First-principles data

## Sr2ZrIrO6 (I4/m)
r2SCAN meta-GGA results
volume per atom: 13.1 Å³/atom

## orthorhombic yttrium orthoferrite, at 300 K
r2SCAN+U results
wavenumber below which modes carry 50% of the heat in a polycrystal with 100 nm grains: 91 cm⁻¹
wavenumber below which modes carry 90% of the heat in a polycrystal with 100 nm grains: 311 cm⁻¹